We ran MACE-MPA-0 (machine-learned potential) on tetragonal CoMoTiHf [P4mm] and found that its B_0 is 157 GPa. We ran PET-OMAD-S (machine-learned potential) on orthorhombic TiCu4Te2S2 [Fmm2] and found that its B_0 is 71 GPa. We ran DFT-PBEsol on orthorhombic SnZn2Sc2 [Cmmm] and found that its B_0 is 84 GPa. When rhombohedral Al3Ga3B2As8 [R3m] is calculated with DFT-PBEsol, the B_0 is 79 GPa. We ran B3LYP on Ca3SeC3 [P-6m2] and found that its B_0 is 59 GPa. When CsBeP [P63/mmc] is calculated with DFT-PBEsol, the B_0 is 45 GPa. When tetragonal Ru3WTi4 [P4/mmm] is calculated with DFT-PBEsol, the B_0 is 226 GPa. We ran DFT-PBEsol on tetragonal ordered GeAs0.25P0.75 [I4mm] and found that its B_0 is 84 GPa. When HfCoNiSi2 [I-4m2] is calculated with DFT-HSE06, the B_0 is 177 GPa. We ran DFT-PBEsol on tetragonal MgCsSb [P4/nmm] and found that its B_0 is 20 GPa. When orthorhombic AuPd [Pmma] is calculated with DFT-PBEsol, the B_0 is 189 GPa. When orthorhombic NiPt2W [Pmmm] is calculated with DFT-PBEsol, the B_0 is 298 GPa. When monoclinic Ti4Hf2CN3 [C2] is calculated with PET-OMat-S (machine-learned potential), the B_0 is 191 GPa. We ran PET-MAD-S 1.6 (machine-learned potential) on tetragonal InLaAgSr [P4mm] and found that its B_0 is 37 GPa. When orthorhombic Al2InN3 [Cmc21] is calculated with DFT-r2SCAN, the B_0 is 187 GPa. When tetragonal Sn2Pr2O5S2 [I4/mmm] is calculated with MACE-MPA-0 (machine-learned potential), the B_0 is 115 GPa.